Simulation summary

[r2SCAN] ReTi₁₅Si₁₆ (space group Cm), dilute Re impurity: solution energy E_sol of the solute = 0.24 eV, dopant ΔH_sol at saturation = 1.19 eV, impurity relaxation volume Ω_rel = -4.2 Å^3, binding energy of the impurity-vacancy pair = 0.51 eV
[r2SCAN] La27RhPt17 (space group P1), dilute Rh solute: solution energy E_sol of the solute = -1.46 eV, dopant ΔH_sol at saturation = 0.01 eV, impurity relaxation volume Ω_rel = -3.0 Å^3, binding energy of the impurity-vacancy pair = 0.03 eV